Task: estimate the DFT-PBEsol result for In2Ga3P5 (space group C2).
Answer: compression modulus 77 GPa

Q: What does r2SCAN+SOC give for substitutional Sc on the Ta site (next to 5 Ta and 3 W) in W3Ta4 (space group R-3m) (sublattice concentration 1/16)?
A: The ΔE_sub is 1.01 eV.

Task: estimate the DFT-HSE06 result for Cu3Au5(110) (space group P4/mmm) (film thickness 8.0 Å).
Answer: work function φ 4.79 eV

Task: estimate the DFT-r2SCAN result for Bi substituting for Ca in Ca2Nb2O7 (space group C2/m) (1 in 6).
Answer: lattice constant a 6.745 Å, lattice constant b 9.726 Å, unit-cell edge length c 5.507 Å, avg. dopant–NN distance (6 neighbors) 2.373 Å and relative change in volume per atom 0.828 %

Task: estimate the r2SCAN+SOC result for Ag2YLa(110) (space group Fm-3m) (film thickness 10.4 Å).
Answer: density of states within about 0.2 eV of the Fermi energy 0.950 states/eV per atom

Q: What does r2SCAN+SOC give for ZrCu2Tl2S4(010) (space group C2/m) (film thickness 3.7 Å) (remark: doubtful: it includes the strain energy of another functional's geometry)?
A: The surface energy per unit area is 0.36 J m⁻².

Task: estimate the r2SCAN+SOC result for substitutional Ti on the vanadium site in L12 Rh3V (25% Ti substitution).
Answer: density of states within about 0.4 eV of the Fermi energy 0.666 states/eV per atom

Task: estimate the DFT-r2SCAN result for CuLaO3(010) (space group Pbcm) (film thickness 12.6 Å).
Answer: ionization potential (IP) 4.86 eV